Computed values

[PBEsol on HSE06 geometries] amorphous SiO2 on amorphous InGaZnO4 (model 2), O vacancy with added F (charge +1; 0.5 Å into the amorphous SiO2 from the interface; nearest its centre are F at 0.0 Å, Si at 1.6 Å and In at 2.3 Å) in a stack (remark: atoms' shifts narrowly missed their lab check; one small model of the interface; includes a wider rearrangement of the stack): defect-induced initial-state ΔE_B(Si 2p) for one atom at a distance of 1.6 Å from the defect center = 0.77 eV, defect-induced initial-state ΔE_B(In 3d) for one atom at a distance of 2.3 Å from the defect center = 0.67 eV, defect-induced initial-state ΔE_B(O 1s) for one atom at a distance of 2.5 Å from the defect center = 0.60 eV, defect-induced ΔE_B(O 1s) (initial state, one atom 2.6 Å from the defect center, lower of 2 distinct values there) = 0.23 eV, defect-induced initial-state O 1s binding-energy shift for one atom 2.6 Å from the defect center (higher-valued of 2 site types at that distance) = 0.52 eV, defect-induced initial-state ΔE_B(O 1s) for one atom at a distance of 3.0 Å from the defect center = 0.41 eV
[PBEsol on HSE06 geometries] model of the nitrided Si(001)–SiO2 interface, regular Si-Si bond with added H and OH (charge 0; 1.0 Å into the Si from the interface; nearest its centre are O at 1.0 Å, H at 1.4 Å and Si at 1.5 Å) in a stack (remark: atoms' shifts narrowly missed their lab check; one small model of the interface): defect-induced initial-state ΔE_B(Si 2p) for one atom at a distance of 1.5 Å from the defect center = -0.11 eV, defect-induced initial-state ΔE_B(O 1s) for one atom at a distance of 1.9 Å from the defect center = -0.02 eV, defect-induced initial-state ΔE_B(Si 2p) for one atom at a distance of 2.5 Å from the defect center = -0.09 eV, defect-induced initial-state ΔE_B(Si 2p) for one atom at a distance of 2.6 Å from the defect center = 0.30 eV, defect-induced initial-state ΔE_B(Si 2p) for one atom at a distance of 2.8 Å from the defect center = -0.01 eV, defect-induced initial-state ΔE_B(O 1s) for one atom at a distance of 2.9 Å from the defect center = 0.10 eV